Calculated properties

We ran r²SCAN on the (10-10) surface of HfTiSi (P-62m) (18.0 Å film) and found that its mean NN distance is 2.631 Å, its distance between the top and bottom atomic planes of the slab is 16.61 Å and its shortest interatomic distance d_min is 2.521 Å.
When a (100) slab of ThCr2Si2-type TbFe2Ge2 (4.0 Å film) is calculated with GGA-PBEsol, the mean NN distance is 2.415 Å, the distance between the top and bottom atomic planes of the slab is 2.902 Å and the shortest interatomic distance d_min is 2.357 Å.